DFT results

At the r2SCAN level, LaRhB (space group Pmma) shows a magnetic moment of 0.00 μB per atom.
At the r2SCAN level, Cd2Sc2O5 (space group Imma) shows a magnetic moment of 0.00 μB per atom.
According to r2SCAN, HfPt3In5 (space group P3m1) has a magnetic moment of 0.00 μB per atom.
According to r²SCAN+rVV10, InSn2Sb (space group No. 160) has a magnetic moment of 0.00 μB per atom.
According to r2SCAN, MgNiAl5 (space group No. 99) has a magnetic moment of 0.00 μB per atom.
According to r2SCAN, ScIn3O6 (space group Pcca) has a magnetic moment of 0.00 μB per atom.
At the r2SCAN level, Ba2Cu2Se3 (space group No. 166) shows a magnetic moment of 0.00 μB per atom.
At the r2SCAN level, Sr3GaO2 (space group No. 187) (remark: the magnetic order is undecided) shows a magnetic moment of 0.05 μB per atom.
At the r2SCAN level, BaAcMgNbO6 (space group F-43m) shows a magnetic moment of 0.00 μB per atom.
At the r2SCAN level, Zr5O3 (space group P-3c1) shows a magnetic moment of 0.00 μB per atom.
At the r2SCAN level, Ca3RuCu2 (space group No. 141) shows a magnetic moment of 0.00 μB per atom.
According to r²SCAN+U, MgCrF5 (space group No. 15) (remark: the magnetic order is undecided) has a magnetic moment of 0.43 μB per atom.
At the HSE06 level, Cd3IrO6 (space group No. 206) shows a magnetic moment of 0.00 μB per atom.
At the r2SCAN level, FeGa2 (space group No. 123) shows a magnetic moment of 0.79 μB per atom.
At the r²SCAN+U level, Mn2Ga2O5 (space group No. 194) shows a magnetic moment of 0.00 μB per atom.
At the r²SCAN+rVV10 level, Ta2S5 (space group No. 6) shows a magnetic moment of 0.01 μB per atom.
According to r2SCAN, ZnScNb2N5 (space group No. 10) has a magnetic moment of 0.00 μB per atom.
According to r2SCAN, Hf3SiO8 (space group No. 121) has a magnetic moment of 0.00 μB per atom.
According to r2SCAN, TlGeSe3 (space group R-3c) has a magnetic moment of 0.00 μB per atom.
At the r²SCAN+rVV10 level, Ba5Ti4Ge(BO3)10 (space group No. 148) shows a magnetic moment of 0.00 μB per atom.
At the r2SCAN level, Pt2WO5 (space group No. 1) shows a magnetic moment of 0.00 μB per atom.
According to r²SCAN+U, Cu2NiHfO6 (space group No. 146) has a magnetic moment of 0.20 μB per atom.
According to r²SCAN+rVV10, SiOF2 (space group No. 62) has a magnetic moment of 0.00 μB per atom.
At the r2SCAN level, chalcopyrite CuBS2 shows a magnetic moment of 0.00 μB per atom.
According to r2SCAN, Cu3GeO5 (space group No. 13) has a magnetic moment of 0.00 μB per atom.
According to r²SCAN+rVV10, Ti4Te5 (space group No. 11) (remark: the magnetic order is undecided) has a magnetic moment of 0.22 μB per atom.
According to r2SCAN, BaCrS3 (space group No. 71) has a magnetic moment of 0.00 μB per atom.
According to r2SCAN, CuZn2O3 (space group No. 44) has a magnetic moment of 0.00 μB per atom.
According to r2SCAN, V2ZnSn2 (space group No. 156) (remark: the magnetic order is undecided) has a magnetic moment of 0.16 μB per atom.
According to r²SCAN+rVV10, ZnBe2Te3 (space group No. 44) has a magnetic moment of 0.00 μB per atom.
At the r²SCAN0 level, La2Sm3Th3O12 (space group R3m) (remark: 4f moments left out; the magnetic order is undecided) shows a magnetic moment of 0.05 μB per atom.
At the r2SCAN level, lithium astatide (LiAt) (space group No. 225) shows a magnetic moment of 0.00 μB per atom.